First-principles data

Formula  Space group  System  Method  Remark  Result
BaPdAuIn2 (101)  P4/nmm  terminated by Au over In  r2SCAN meta-GGA  -  vertical relaxation of surface gold (negative towards the centre of the slab) -0.33 Å
Bi12SnO20  I23  (310) surface, ending in Bi (out of Bi2O4) over half a plane of O, O, 2 O, half a plane of O, BiO4 (out of Bi2O4) and Bi2O  r2SCAN meta-GGA  -  vertical relaxation of surface bismuth (negative towards the centre of the slab) -0.14 Å
CdInAsS  R3m  neutral In vacancy, In-rich  r2SCAN+rVV10  -  ΔEf without atomic relaxation 4.66 eV
Al2Se3  Cc  interstitial Se, in the growth that favours it most  r2SCAN with HSE06 band edges  further charges may be stable  energy of formation for net charge 0 with the electron chemical potential at the VBM 1.30 eV; energy of formation for net charge -2 with the electron chemical potential at the VBM 4.79 eV
Sn2As2Te5  P-3m1  -  HSE06 hybrid DFT  -  calculated band gap of the monolayer 0.41 eV
hexagonal digallium trisulfide (11-20)  -  terminated by Ga5S9 over Ga  r2SCAN meta-GGA  -  surface energy per unit area 0.57 J/m2
Na2SeI6  R-3  -  r2SCAN+rVV10  -  shortest Se–I distance 2.84 Å; shortest Na–I distance 3.16 Å
wurtzite aluminium antimonide  -  V_{Al}  r2SCAN+rVV10 with HSE06 band edges  -  unpaired-electron count n_unp at a net charge of -1 2; unpaired-electron count n_unp at a net charge of -2 1; unpaired-electron count n_unp at a net charge of -3 0.00
cubic aluminium arsenide  -  nearest-neighbor H_{i}–H_{i} pair  HSE06 hybrid DFT  at or just beyond a band edge in HSE06  transition level ε(0/2-) measured from the VBM 2.17 eV; transition level ε(0/2-) measured down from the CBM -0.08 eV
AgIn2PSe2  I-4m2  Sr_{Ag}, Δμ at the growth limit of lowest defect ΔHf  r2SCAN+rVV10 with HSE06 band edges  -  energy of formation for net charge +1 with the electron chemical potential at the VBM 0.67 eV; energy of formation for net charge 0 with the electron chemical potential at the VBM 1.52 eV
Na2Mg2NiH6 (101)  Pnma  terminated by Na over 2 H (out of NaH2), Na, Na (out of NaH2) and NaH3  r2SCAN meta-GGA  -  vertical relaxation of surface sodium (negative towards the centre of the slab) -0.05 Å
In2Sn2S3  C2/c  (221) surface, ending in half a plane of In4Sn4S2 over S  r2SCAN+rVV10  -  surface energy per unit area 0.38 J/m2
BaCu (0001)  P63/mmc  terminated by Ba over 2 Cu  r2SCAN+rVV10  -  vertical relaxation of surface barium (negative towards the centre of the slab) 0.01 Å
Nd2Ni2In  P4/mbm  (110) surface, ending in Nd over 2 In  r2SCAN meta-GGA  -  work function Φ 3.18 eV
skutterudite PrFe4Sb12 (110)  -  terminated by Sb over 2 Sb  r2SCAN meta-GGA  -  work function Φ 4.60 eV
Cu2TiTe3  C2/m  Co_{Cu}, 4i site at (0.05, 0, 0.15), under the growth conditions most favorable for the defect  r2SCAN with HSE06 band edges  -  formation energy ΔEf with the Fermi level at the center of the bandgap 0.13 eV